{"compound": "hexagonal LaNiGe", "space_group": "P-6m2, hexagonal", "method": "PBEsol+DMFT", "largest lasting magnetic moment of any d shell in the paramagnetic regime [Bohr magnetons]": 0.086, "largest instantaneous d-shell magnetic moment [Bohr magnetons]": 1.006, "quasiparticle mass enhancement factor m*/mb": 1.207}
{"compound": "cubic dicobalt silicide", "space_group": "Fm-3m, cubic", "method": "PBEsol+DMFT", "largest lasting magnetic moment of any d shell in the paramagnetic regime [Bohr magnetons]": 0.261, "largest instantaneous d-shell magnetic moment [Bohr magnetons]": 1.380, "quasiparticle mass enhancement factor m*/mb": 1.519}
{"compound": "cubic Ti3Sn", "space_group": "Pm-3m, cubic", "method": "PBEsol+DMFT", "largest lasting magnetic moment of any d shell in the paramagnetic regime [Bohr magnetons]": 0.374, "largest instantaneous d-shell magnetic moment [Bohr magnetons]": 1.700, "quasiparticle mass enhancement factor m*/mb": 1.350}
{"compound": "orthorhombic MoAl2", "space_group": "Pmmn, orthorhombic", "method": "PBEsol+DMFT", "largest lasting magnetic moment of any d shell in the paramagnetic regime [Bohr magnetons]": 0.000, "largest instantaneous d-shell magnetic moment [Bohr magnetons]": 1.744, "quasiparticle mass enhancement factor m*/mb": 1.062}
{"compound": "hexagonal BaPdO3", "space_group": "P6_3mc, hexagonal", "method": "PBEsol+DMFT", "largest lasting magnetic moment of any d shell in the paramagnetic regime [Bohr magnetons]": 0.027, "largest instantaneous d-shell magnetic moment [Bohr magnetons]": 1.109}
{"compound": "orthorhombic Y2PdGe", "space_group": "Amm2, orthorhombic", "method": "PBEsol+DMFT", "largest lasting magnetic moment of any d shell in the paramagnetic regime [Bohr magnetons]": 0.021, "largest instantaneous d-shell magnetic moment [Bohr magnetons]": 0.765, "quasiparticle mass enhancement factor m*/mb": 1.003}
{"compound": "hexagonal TiRhAs", "space_group": "P-62m, hexagonal", "method": "PBEsol+DMFT", "largest lasting magnetic moment of any d shell in the paramagnetic regime [Bohr magnetons]": 0.101, "largest instantaneous d-shell magnetic moment [Bohr magnetons]": 1.617, "quasiparticle mass enhancement factor m*/mb": 1.173}
{"compound": "corundum V2O3", "space_group": "R-3c", "method": "PBEsol+DMFT", "largest lasting magnetic moment of any d shell in the paramagnetic regime [Bohr magnetons]": 1.088, "largest instantaneous d-shell magnetic moment [Bohr magnetons]": 1.884, "quasiparticle mass enhancement factor m*/mb": 3.064}
{"compound": "rhombohedral VMo2CrO6", "space_group": "R3, rhombohedral", "system": "external pressure of 8 GPa", "method": "PBEsol+DMFT", "largest lasting magnetic moment of any d shell in the paramagnetic regime [Bohr magnetons]": 0.379, "largest instantaneous d-shell magnetic moment [Bohr magnetons]": 1.816, "quasiparticle mass enhancement factor m*/mb": 1.411}
{"compound": "orthorhombic Nb2WCN2", "space_group": "Amm2, orthorhombic", "system": "applied [010]–[001] shear of +4.5%", "method": "PBEsol+DMFT", "largest lasting magnetic moment of any d shell in the paramagnetic regime [Bohr magnetons]": 0.000, "largest instantaneous d-shell magnetic moment [Bohr magnetons]": 1.630, "quasiparticle mass enhancement factor m*/mb": 1.051}
{"compound": "trigonal ZrTiVS6", "space_group": "P3m1, trigonal", "method": "PBEsol+DMFT", "largest lasting magnetic moment of any d shell in the paramagnetic regime [Bohr magnetons]": 0.849, "largest instantaneous d-shell magnetic moment [Bohr magnetons]": 1.901, "quasiparticle mass enhancement factor m*/mb": 1.717}
{"compound": "hexagonal Sc3RhAl3Sn2", "space_group": "P-62m, hexagonal", "method": "PBEsol+DMFT", "largest lasting magnetic moment of any d shell in the paramagnetic regime [Bohr magnetons]": 0.034, "largest instantaneous d-shell magnetic moment [Bohr magnetons]": 1.155, "quasiparticle mass enhancement factor m*/mb": 1.008}
{"compound": "rhombohedral Ti2AuC", "space_group": "R-3m, rhombohedral", "method": "PBEsol+DMFT", "largest lasting magnetic moment of any d shell in the paramagnetic regime [Bohr magnetons]": 0.098, "largest instantaneous d-shell magnetic moment [Bohr magnetons]": 1.548, "quasiparticle mass enhancement factor m*/mb": 1.100}
{"compound": "tetragonal Ti3Pd5", "space_group": "P4/mmm, tetragonal", "system": "+3% (001) biaxial strain, out-of-plane dimension fixed", "method": "PBEsol+DMFT", "largest lasting magnetic moment of any d shell in the paramagnetic regime [Bohr magnetons]": 0.199, "largest instantaneous d-shell magnetic moment [Bohr magnetons]": 1.616, "quasiparticle mass enhancement factor m*/mb": 1.200}
{"compound": "orthorhombic TaWMo2P4", "space_group": "Fmm2, orthorhombic", "method": "PBEsol+DMFT", "largest lasting magnetic moment of any d shell in the paramagnetic regime [Bohr magnetons]": 0.082, "largest instantaneous d-shell magnetic moment [Bohr magnetons]": 1.719, "quasiparticle mass enhancement factor m*/mb": 1.042}
{"compound": "tetragonal vanadium diantimonide", "space_group": "I4/mcm, tetragonal", "method": "PBEsol+DMFT", "largest lasting magnetic moment of any d shell in the paramagnetic regime [Bohr magnetons]": 0.502, "largest instantaneous d-shell magnetic moment [Bohr magnetons]": 1.950, "quasiparticle mass enhancement factor m*/mb": 1.410}